HISS run on BiSnSbTe₄ [P2/m, #10], two-dimensional crystal, 2 layers thick finished: ionisation energy = 5.1 eV
PET-OMAD-S (machine-learned potential) run on CuNb₂Si₂ [Immm, #71], (100) surface, film 12.8 angstroms in thickness finished: surface energy per unit area = 2.5 J/m2
r²SCAN run on In₂MgSr₂ [P4/mbm, #127] finished: lattice parameter a = 8.009 Å, c-axis lattice parameter = 5.210 Å, D_calc = 4.265 g/cm3, average nearest-neighbor distance = 3.198 Å, min. internuclear distance = 2.991 Å
r2SCAN+SOC run on CaHSBr [P6₃mc, #186], (11-20) surface, film 8.7 angstroms in thickness (remark: doubtful: it includes the strain energy of another functional's geometry) finished: surface energy per unit area = 0.3 J/m2